{"formula": "monoclinic ZrO2", "case": "Nb_Zr–V_O pair, charge -1, spin 1, on the O site with 4 Zr at a mean 2.21 Å, about C1 symmetry, nucleus: Zr with 6 O at 2.08 to 2.20 Å, 3.31 Å from the atom with the most spin", "xc": "DD-PBE0 on HSE06 geometries", "remark": "hardly checked against measurements for such a metal; the isotropic part is numerically unsure by about 3 MHz; the isotropic part lacks core polarization", "isotropic ⁹¹Zr hyperfine coupling a [MHz]": 9.12}